DFT-r2SCAN run on amorphous InGaZnO4 of low density (4.75 g/cm³), O atom (bonded to 1 In and 2 Zn; 3.63 Å from the defect) at an O vacancy holding two H (charge +2; as one H on metal and a hydroxyl; the missing O was bonded to 1 In, 1 Ga and 1 Zn; nearest metals Ga at 1.8 Å, In at 2.1 Å, Zn at 2.6 Å, Ga at 3.1 Å and Zn at 3.8 Å) (remark: such values missed their lab check; a learned potential made the glass) finished: C_Q(¹⁷O) = 4.63 MHz, asymmetry η_Q of the quadrupole coupling tensor = 0.68
HSE06 on r2SCAN+rVV10 geometries run on wurtzite AlN with Sc on 27.1% of the cation sites, (0001) film at -1% biaxial strain, one quasi-random Al35Sc13N48 cell, uniform polarization reversal through the layered hexagonal structure (remark: not checked against measurements) finished: ferroelectric switching barrier = 345.3 meV per formula unit
transition-state theory on r2SCAN+rVV10 run on clean W(110), bis(cyclopentadienyl)dimethylhafnium adsorbed on a full inhibitor layer of (dimethylamino)trimethylsilane (bound by SiMe3(NMe2) → SiC5H14N* + ½ H2; 2.0 per nm²), 1.48 nm² supercell (remark: not checked against measurements; with estimated vibrations) finished: Arrhenius activation energy for molecular desorption (250 °C) = 0.54 eV, log10 of the prefactor of molecular desorption in s⁻¹ at 250 °C = 17.8, log10 of the molecular desorption rate constant in s⁻¹ at 150 °C = 11.3, log10 of the molecular desorption rate constant in s⁻¹ at 250 °C = 12.6
rev-vdW-DF2 run on cyclo[CH2CH2CH2CH2CH2CH2] adsorbed on Si-terminated C54-TiSi2(111) finished: d_C–C of the adsorbed species = 1.53 angstrom
DFT-HSE06 run on alpha-quartz SiO2, interstitial carbon, spin state with total moment 1 μB for defect charge -1 and 0 μB for defect charge -2 finished: double acceptor level (-/2-) above E_v = 6.88 eV, double acceptor level (-/2-) below E_c = 0.94 eV
binary-encounter-Bethe (BEB) theory on Hartree-Fock orbitals with an ωB97M-V threshold run on gaseous Co(CO)3, name: tricarbonylcobalt (remark: not checked against measurements; Hartree-Fock's electronic state may differ from DFT's) finished: Maxwellian-averaged ionization rate coefficient at an electron temperature of 2 eV = 3.9e-16 m³/s, Maxwellian-averaged ionization rate coefficient at an electron temperature of 3 eV = 2.1e-15 m³/s, Maxwellian-averaged ionization rate coefficient at an electron temperature of 5 eV = 1.1e-14 m³/s, Maxwellian-averaged ionization rate coefficient at an electron temperature of 10 eV = 5.6e-14 m³/s
harmonic transition-state theory on optB88-vdW//rev-vdW-DF2 run on the reaction CHNH2* → CHNH* + H* on Si-terminated Mo3Si(110) (remark: the same calculation in rev-vdW-DF2 missed its lab check on barriers) finished: log10(k_f/s⁻¹) at 200 °C = 2.7, log10(k_f/s⁻¹) at 300 °C = 4.6, log10(k_f/s⁻¹) at 400 °C = 6.0, log10 of the backward rate constant in site⁻¹ s⁻¹ at 300 °C and unit coverages = 6.9
r2SCAN+rVV10//rev-vdW-DF2 run on Mo(CH2CHCH2)Cp(CO)2 adsorbed on Mo(110) (remark: the same calculation in rev-vdW-DF2 missed its lab check on binding energies) finished: ΔG of adsorption at 200 °C and a pressure of 10 Pa, harmonic adsorbate model = -4.28 eV, ΔG of adsorption at 300 °C and a pressure of 10 Pa, harmonic adsorbate model = -3.94 eV, ΔG of adsorption at 400 °C and a pressure of 10 Pa, harmonic adsorbate model = -3.61 eV
rev-vdW-DF2 run on the reaction SiH2I2* → SiHI2* + H* on Si-terminated tetragonal MoSi2(112) (remark: this method missed its lab check) finished: barrier height from the adsorbed reactant to the transition state = 0.23 eV, transition-state energy relative to the gas-phase reactant = -0.41 eV
ωB97M-V//ωB97X-D3(BJ) run on gaseous Ru(dmae)2, name: bis(2-dimethylaminoethoxo)ruthenium (remark: a ground state's spin is unsure) finished: energy of the relaxed cation relative to the cation at the neutral geometry = -0.29 eV
PBE0-D3(BJ) on r2SCAN+rVV10 geometries run on organosilicate glass (SiCOH) with CH3/Si = 1 (Si22C22O33H66 model), one HF molecule, at one cell's lowest site, centred 2.32 Å from the nearest atom of the undisturbed glass, closest contacts H to O 1.62 Å and F to H 2.47 Å (remark: not checked against measurements; the glass is a bond-switching model) finished: binding energy of the dissolved species in the host (free gas as zero, negative if bound) = -0.49 eV
HISS run on (O2)_i in amorphous In–Ga–Zn–O (In:Ga:Zn = 5:1:3) (remark: a learned potential made the glass; not checked against measurements, and a related check on crystals missed; the sites that gave a value needn't be typical) finished: σ[ε(0/-2)] across void-adjacent sites = 0.38 eV
r2SCAN on r2SCAN+rVV10 geometries run on clean α-Al2O3(0001), Si atom (in C3H9OSi; bonded to O and 2 C, and to O of the surface) of reacted SiMe3(OMe) (split into C3H9OSi (on Al and O) and CH3 (on Al)), coverage 0.73 × 10¹⁴ cm⁻² (remark: other products may be lower) finished: ground-state QTAIM charge of Si = 2.96 e, Si Bader charge (core-hole state, incl. hole charge) = 2.44 e, gain in QTAIM electron population of the adsorbate due to the core hole (exaggerates the charge transfer) = 0.27
HISS run on monoclinic HfO2 (space group P21/c, #14), interstitial cobalt, net spin moment: 2 μB for charge +1, 1 μB for charge 0, metastable defect configuration for charge +1 (remark: the host also self-traps holes; such values missed their lab check) finished: full width at half maximum of the emission band at 0 K for hole capture at charge 0 = 0.50 eV
harmonic transition-state theory on optB88-vdW//rev-vdW-DF2 run on elementary step Al(CH3)2* + TiI4* → Al(CH3)2I* + TiI3* on Al-terminated Al3Ti(110) (remark: the same calculation in rev-vdW-DF2 missed its lab check on barriers; the saddle is only one stage's, and another may be higher; DFT didn't follow the whole path; further bonds break past the saddle) finished: log10(k_f/s⁻¹) at 200 °C, per site at unit coverages = 9.9, log10(k_f/s⁻¹) at 300 °C, per site at unit coverages = 10.2, log10(k_f/s⁻¹) at 400 °C, per site at unit coverages = 10.5
RPBE + transition-state theory with r2SCAN vibrations run on Au vacancy on Al-terminated fluorite AuAl2(111), unreconstructed, termination with the lowest surface energy (remark: the same calculation in r2SCAN missed its lab check on pure metals' adatoms; its lowest form is Al vacancy plus Al on Au's site; a lower path may exist; this ideal face wouldn't be stable in equilibrium) finished: log10 of the single-defect diffusivity in cm² s⁻¹ at 300 °C = -10.7, log10 of the surface mass-transport diffusivity δD (cm³/s) at 100 °C, stoichiometric crystal = -33.0, log10 of the surface mass-transport diffusivity δD (cm³/s) at 300 °C, stoichiometric crystal = -23.8, log10 of the surface mass-transport diffusivity δD (cm³/s) at 400 °C, stoichiometric crystal = -21.2
DFT-HSE06 run on Σ9 (221)[1-10] symmetric tilt grain boundary in diamond-cubic Si (remark: not checked against measurements) finished: W_sep = 3.41 J/m²
r2SCAN+rVV10 run on clean Rh(111), reaction AlMe3 → AlMe2* + Me* (dissociative adsorption), 0.99 nm² surface cell (remark: this method missed its lab check on barriers; r2SCAN+rVV10's magnetism here may be an artefact) finished: activation energy from the adsorbed state = 0.01 eV, E_TS relative to separated reactants = -2.59 eV, reverse activation energy = 0.04 eV
r2SCAN+rVV10 run on a free-standing (010) film of 4 cation layers cut from antipolar orthorhombic (Pbca) Hf0.5Zr0.5O2, indexed on a 10.0 × 5.2 × 5.1 Å cell, Hf and Zr in alternate planes, bare (remark: not checked against measurements) finished: layer-averaged cation Bader charge (cation layer 1 from the surface, mean of top and bottom) = 2.58 e, layer-averaged cation Bader charge (cation layer 2 from the surface, mean of top and bottom) = 2.67 e
r2SCAN-D4/SMD//B3LYP-D4 with 12 explicit outer waters run on formation of [MoO2(C6H5O7)(OH)]²⁻ from [MoO4]²⁻ and C6H8O7 in aqueous solution with release of H2O, ligand, in any protonation state: citrate (remark: not checked against measurements, and ωB97M-V/SMD's mean absolute error on binding constants is 1.8 log units) finished: log_10 K (25 °C) = 4.8
DFT-r2SCAN run on amorphous InZnO_x (In/Zn = 1/1), In atom (bonded to 5 O; to 6 O without the defect; 2.47 Å from the defect) at an O vacancy (charge +2; the missing O was bonded to 2 In and 2 Zn; nearest metals Zn at 2.3 Å, In at 2.5 Å, In at 2.7 Å, Zn at 3.1 Å and Zn at 3.2 Å) (remark: not checked against measurements; a learned potential made the glass; without the cell's charged background, about 0.2 eV higher per unit of positive charge; with the core hole its sign may differ) finished: initial-state In 1s core-level binding energy shift relative to the In average in the defect-free film = 0.51 eV, initial-state chemical shift of the In 1s XPS binding energy from the same atom's defect-free value = 0.39 eV
DD-RSH-CAM run on c-BN, lanthanum substituting for boron (remark: not converged with the cell's size) finished: zero-phonon transition energy for electron capture by the q = +1 defect = 5.38 eV, relaxation energy for electron capture in charge state +1 = 0.71 eV, avg. phonon energy (e⁻ capture at q = +1) = 87 meV, Huang–Rhys factor (lower bound) for electron capture in the +1 charge state = 8.1, classical ΔE_b for nonradiative electron capture at charge +1 = 7.73 eV, vertical emission energy for radiative electron capture by the +1 state = 4.67 eV
HSE06 on r2SCAN+rVV10 geometries run on La in place of Hf paired with a vacancy of O at the 180° domain wall on (100) in polar orthorhombic (Pca21) HfO2, with the tetragonal pattern reversed and the polar layers in register, charge +1, defect at (0, 0, 0) and (-0.25, -0.25, -0.25) of the non-polar parent's cell, 3-fold O site, one defect per 51 Å² of wall, wall moving with oxygen crossing the cation plane (remark: not checked against measurements) finished: domain-wall motion barrier without the defect, for the same wall area = 0.097 eV
r2SCAN + a Boltzmann size-effect model run on tetragonal NiZn, (110)-oriented single crystal, current direction [001], completely diffuse boundary scattering at the surfaces (remark: not checked against measurements; its bulk resistivity comes from a calculation that missed its lab check) finished: 295 K resistivity of a 5 nm-thick film = 6.36 micro-ohm cm, 295 K resistivity of a 10 nm-thick film = 4.76 micro-ohm cm, 295 K resistivity of a 20 nm-thick film = 3.77 micro-ohm cm
DFT-HSE06 run on cubic Sc2O3, hydrogen substituting for oxygen finished: nearest-neighbor H-Sc distance (charge state +1) = 2.17 angstrom, displacement of H from the lattice site in charge state +1 = 0.03 angstrom, nearest-neighbor H-Sc distance (charge state 0) = 2.07 angstrom, displacement of H from the lattice site in charge state 0 = 0.14 angstrom, nearest-neighbor H-Sc distance (charge state -1) = 2.01 angstrom, displacement of H from the lattice site in charge state -1 = 0.41 angstrom
PBE0-D3(BJ)//ωB97X-D3(BJ) run on gas-phase TiF4 + Al(C2H5)3 ligand-exchange product complex before dissociation into Ti(C2H5)F3 and Al(C2H5)2F, 2S+1 = 1 (remark: not checked against measurements) finished: 298 K enthalpy referenced to the isolated reactants = -135.7 kJ mol⁻¹
DFT-HSE06 run on C on Si's site near the interface of nitrided SiO2 on the polar faces of 4H-SiC, 5.8 Å into the 4H-SiC from interface 1, the Si face, (0001), of 4H-SiC against nitrided SiO2, at a site bonded to 4 C (remark: one site in one model; one charge is only metastable; this method missed its lab check) finished: fixed-geometry +2 → +1 level above the valence-band edge of 4H-SiC = -0.05 eV, reorganization energy in the final charge state, q = +2 → +1 = 0.32 eV, total mass-weighted displacement, +2/+1 = 0.9 amu^½ Å
r2SCAN+rVV10 run on single W atom on free-standing graphene with a six-atom vacancy (one ring removed) whose 6 edge atoms are substituted by O, adatom binding site, substrate supercell of 66 atoms finished: φ on the metal-atom side = 3.78 eV
DFT-HSE06 run on wurtzite AlN (space group P63mc, #186), carbon substituting for nitrogen, charge +2, spin 1/2, about Cs symmetry, nucleus: C with 1 N at 1.59 Å and 4 Al at 1.95 to 2.30 Å, part of the defect and with the most spin (remark: this charge is never the stable one; the ground state is unsure) finished: ¹³C isotropic hyperfine parameter a_iso = 46.6 MHz, dipolar ¹³C hyperfine coupling constant T (A∥ = a_iso + 2T) = 55.9 MHz, net spin within the atom's Voronoi cell = 0.607 electrons, site-projected net spin of s character (PAW sphere) = 0.017 electrons, p-projected spin magnetization within the atom's PAW sphere = 0.303 electrons
RPBE + transition-state theory with r2SCAN vibrations run on Al3Zr (space group Pm-3m, #221), ideal stoichiometry (remark: the same calculation in r2SCAN missed its lab check on diffusion in compounds; a lower path may exist) finished: local Arrhenius slope at 300 °C, as an activation energy, of the net-transport (not tracer) diffusivity of Al = 1.42 eV, log10 D_Al (cm²/s) at 100 °C, net transport, not tracer = -21.4, log10 D_Al (cm²/s) at 300 °C, net transport, not tracer = -14.7, log10 D_Al (cm²/s) at 400 °C, net transport, not tracer = -12.8
rev-vdW-DF2 run on Al(Me-amd)(CH3)2 adsorbed on Ru(10-11), Me-amd: N,N'-dimethylacetamidinate (remark: some starts fell apart, so it may be short-lived) finished: ΔZPE_ads = 0 eV, net QTAIM charge on the adsorbate = 0.01 e, work function shift on adsorption at 1 adsorbate per 0.93 nm² = -1.37 eV, highest unscaled harmonic adsorbate frequency ω_max = 3043 cm^-1
rev-vdW-DF2//r2SCAN+rVV10 run on SnF4(001), reaction Sn(acac)* + 3 F* → Sn vacancy + SnF3(acac)(g) at a top Sn atom (originally bonded to 6 F), 1.65 nm² cell (remark: not checked against measurements) finished: etch product desorption energy = 3.45 eV